Computed values

Calculations on PtSe6SnTi [R3] with MS-PBEl (remark: doubtful: it includes the strain energy of another functional's geometry) yield an enthalpy of mixing ΔH_mix from the R-3 end members SnPt2Se6 and SnTi2Se6 of 33.29 meV per atom.